DFT results

[harmonic transition-state theory on RPBE//rev-vdW-DF2] HCOOH* dissociation to COOH* + H* on F/Ir(111) with 11.6 F atoms/nm², A = 1.03 nm² (remark: any barrier to entering the layer is left out): log10 of the reactive uptake coefficient at 300 °C, excluding site blocking by the layer = -6.3
[PBEsol ΔSCF on r2SCAN+rVV10 geometries] α-cristobalite SiO2(101) with 4.9 Q³ silanols/nm², C atom (bonded to 3 H and C; one of 8 alike) of intact adsorbed Hf(OiPr)4, surface coverage 0.61 nm⁻² (remark: not checked against measurements; at best metastable, as a reacted form is lower): core-level C 1s binding-energy shift (relative to C bonded to 3 H and C in gaseous Hf(OiPr)4) = -0.23 eV
[DFT-r2SCAN] beta-Si3N4 [P63/m], nearest-neighbor Si_N–Va_N pair, N sites with 3 Si ligands, mean bond length 1.74 Å, and 3 Si ligands, mean bond length 1.74 Å, net spin moment 1 μB when the charge is -1 and 0 μB when it is -2 (remark: one charge is never the lowest (negative U)): ΔQ (-1/-2) = 1.76 amu^½ Å, maximum ionic displacement between the -1 and -2 charge states = 0.17 angstrom
[HISS] near-interface H_i at the Al0.25Ga0.75N(0001)/Al2O3 interface, 5.0 Å into the Al0.25Ga0.75N from interface 2, the N face, (000-1), of Al0.25Ga0.75N against Al2O3, bonded to 1 Ga + 1 N at charge +1, bonded to 1 Al + 2 Ga at charge -1 (remark: one site in one model; the same calculation in HSE06 missed its lab check): effective correlation energy U for defect charge q = 0 = -1.85 eV
[PBE0-D3(BJ)] gas-phase reaction AlH3 + H2S → AlH2(SH) + H2 (remark: not checked against measurements): enthalpy of reaction at 298 K = -106.1 kJ/mol, entropy change of the reaction at 298 K and 1 bar = -15 J/(mol K)
[PBEsol on rescaled r2SCAN geometries] Os [P63/mmc], isolated 0.86 nm thick (0001) slab, 4-layer slab (remark: this method missed its lab check on elements' work functions): work function = 5.43 eV
[HSE06 (partly with r2SCAN force constants) + T-matrix and Boltzmann transport] AlN, Sb_Al, [defect] = 1×10²⁰ cm⁻³, q = -2, ignoring scattering from mobile carriers (remark: the same calculation in r2SCAN missed its lab check on dopants that give free carriers; the defect's scattering is probably a little low; from a small supercell, whose images affect the defect strongly): average phonon-defect scattering rate at 2 THz = 35 ns⁻¹, average phonon-defect scattering rate at 3 THz = 79 ns⁻¹, average phonon-defect scattering rate at 4 THz = 320 ns⁻¹, average phonon-defect scattering rate at 6 THz = 190 ns⁻¹, average phonon-defect scattering rate at 8 THz = 210 ns⁻¹, average phonon-defect scattering rate at 12 THz = 180 ns⁻¹
[DFT-r2SCAN] a-InGaZnO (In:Ga:Zn = 4:1:1), O atom (bonded to 3 In and 1 Ga; 3.79 Å from the defect) at interstitial H (charge +1; as a hydroxyl; nearest metals In at 2.7 Å, In at 2.7 Å, In at 2.8 Å, In at 3.0 Å and In at 3.1 Å) (remark: such values missed their lab check; a learned potential made the glass; the structure isn't a minimum in HSE06; includes a lasting rearrangement of the glass): ¹⁷O quadrupole coupling C_Q (eQV_zz/h) = -2.27 MHz, quadrupole asymmetry parameter η = 0.50